DFT results

La3V2N6 in No. 139 by r2SCAN meta-GGA -> density 6.58 g/cm³, energy above competing phases -140 meV/atom, cohesive energy 6.07 eV/atom, states at Fermi level 0.25 per eV per atom
Mg2InN in No. 194 by r2SCAN meta-GGA -> density 4.35 g/cm³, energy above competing phases 55 meV/atom, cohesive energy 3.22 eV/atom, states at Fermi level 0.26 per eV per atom
Y3As2Te in No. 164 by r2SCAN meta-GGA -> density 5.75 g/cm³, energy above competing phases 1 meV/atom, cohesive energy 5.19 eV/atom, states at Fermi level 0.23 per eV per atom
NaFeSnO4 in No. 14 by r2SCAN+U -> density 5.52 g/cm³, energy above competing phases 6 meV/atom
Zr2Ge in No. 189 by r2SCAN meta-GGA -> density 6.94 g/cm³, energy above competing phases 28 meV/atom, cohesive energy 5.87 eV/atom, states at Fermi level 0.52 per eV per atom
RbY(SeO4)2 in No. 164 by r2SCAN+rVV10 -> density 3.55 g/cm³, energy above competing phases 42 meV/atom, cohesive energy 4.49 eV/atom
RbBePO4 in No. 33 by r2SCAN meta-GGA -> density 3.39 g/cm³, energy above competing phases -89 meV/atom, cohesive energy 5.45 eV/atom
chalcopyrite ZnSnAs2 in No. 122 by r2SCAN meta-GGA -> density 5.48 g/cm³, energy above competing phases -93 meV/atom, cohesive energy 2.88 eV/atom [expt.: density 5.53 g/cm³ (298 K, pycnometry)]